Sr₁₃Sn₅Te₁₈ (space group Cm), gap: HSE06, wavelength: 589, thickness: 500 by r2SCAN+rVV10 with independent particles and HSE06's gap, where absorption reaches 1 per μm => photon energy at which the absorption coefficient reaches 1 μm⁻¹ 1.48 eV
sodium peroxide (space group P6̄2m) by G0W0@r2SCAN => smallest direct energy gap from single-shot GW with r²SCAN orbitals and eigenvalues 6.36 eV, Eg,dir − Eg (G0W0 on r2SCAN) 0.46 eV
YAB (YAB), temperature: 300 by DFT (PBEsol) => maximum directional κ_lat at T = 300 K from the phonon BTE with PBEsol force constants 9.85 W/m·K, average lattice thermal conductivity of the isotopically pure crystal at 300 K (BTE, PBEsol) 9.04 W/m·K, 4ph share of the total scattering rate of heat-carrying phonons in a PBEsol phonon BTE calculation at 300 K 8 %, MFP above which phonons contribute half of κL at 300 K from the Boltzmann transport equation with PBEsol 16.0 nm, a-axis lattice thermal conductivity at 300 K (BTE, PBEsol) 8.57 W/m·K, κL along b at 300 K (BTE, PBEsol) 8.57 W/m·K; vs experimental value: thermal conductivity 11.591 W/(m K) (single crystal, along c)
barium carbonate (space group R32) by DFT (r2SCAN) => crystal density 3.85 g/cm^3, crystal binding energy relative to isolated atoms 6.01 eV per atom; vs experimental value: BaCO3 (Pnma): density 4.3 g/cm³ (288 K)